DFT results

4H-SiC (P63mc), P on Si's site next to interstitial N, 4H polytype, charge +1, C1 symmetry, local vibrational mode: the 2nd highest of 4, mainly a stretch of C-P | r2SCAN meta-GGA | isotope shift of the harmonic wavenumber (¹³C in place of ¹²C at a C 1.36 Å from the defect's N): -31.4 cm-1
A-type La2O3, N incorporated on the O sublattice adjacent to N incorporated on the O sublattice (NO–NO), charge +2, at a 6-fold site of O and a 4-fold site of O, Cs symmetry, local vibrational mode: the only one, mainly a stretch of N-N | r2SCAN meta-GGA (remark: its lab check passed, but had no case like this) | isotope shift of the harmonic wavenumber (¹⁵N in place of ¹⁴N at both of the defect's N): -50.1 cm-1
cubic GaAs, As monovacancy adjacent to a H interstitial (V_As–H_i), charge 0, Cs symmetry, local vibrational mode: the 2nd highest of 3, a bend or wag of H across its bond to Ga | r2SCAN meta-GGA (remark: the cell may be too small; less sure, as it changed much with one k-point) | isotope shift of the harmonic wavenumber (D in place of the defect's H): -148.8 cm-1 | harmonic H/D wavenumber ratio (D in place of the defect's H): 1.388
HfZrO4 (Pc), W incorporated on the Hf sublattice adjacent to the O self-interstitial (W_Hf–O_i), polar orthorhombic phase, Hf and Zr in alternate (001) planes, charge 0, at a 3-fold site of O, C1 symmetry, local vibrational mode: the highest of 2, mainly a stretch of W-O | r2SCAN meta-GGA (remark: its lab check passed, but had no case like this) | isotope shift of the harmonic wavenumber (¹⁸O in place of ¹⁶O at the defect's O): -12.5 cm-1
cubic In2O3, W incorporated on the In sublattice adjacent to the O self-interstitial (W_In–O_i), charge +1, C1 symmetry, local vibrational mode: the highest of 5, mainly a stretch of W-O | r2SCAN meta-GGA (remark: its lab check passed, but had no case like this) | isotope shift of the harmonic wavenumber (¹⁸O in place of ¹⁶O at the defect's O): -24.6 cm-1 | isotope shift of the harmonic wavenumber (¹⁸O in place of ¹⁶O at an O 2.39 Å from the defect's O): -8.8 cm-1
zinc-blende ZnSe (F-43m), Cl on Se's site next to interstitial H, charge 0, C2v symmetry, local vibrational mode: the highest of 4, an asymmetric Zn-H-Zn stretch | r2SCAN meta-GGA (remark: rough, as the stretch pulls hard on its neighbours) | isotope shift of the harmonic wavenumber (D in place of the defect's H): -471.3 cm-1 | harmonic H/D wavenumber ratio (D in place of the defect's H): 1.410